IrPSe in Pca2_1 by r²SCAN => bulk modulus 183 GPa
As4La3Rh3 in I-43d by r²SCAN => V/N 21.7 A^3/atom
(N4H4)(Cl2)2 in P-1 by r²SCAN+rVV10 => energy relative to competing phases 386 meV atom⁻¹
Ag4Cl5K in I-4 by r²SCAN => formation energy -0.91 eV per atom
CsCrCl3 in Pm-3m by GGA-PBE => maximum local moment m_max 3.53 μ_B, magnetization 0.36 T, absolute spin polarisation at the Fermi level 100 %, energy change from FM to the most stable non-FM ordering 38 meV per magnetic atom [lab value: CsCrCl3 (phase not stated): ordered moment = 3.2 μB (for Cr, neutron diffraction)]
Cu2MoSe4 in I-42m by optB86b-vdW => formation energy -0.30 eV per atom
EuPtSb in F-43m by r²SCAN => formation energy -0.99 eV per atom
Li3S2Se4Ta3 in R3m by r²SCAN => net spin moment 0.00 μB/atom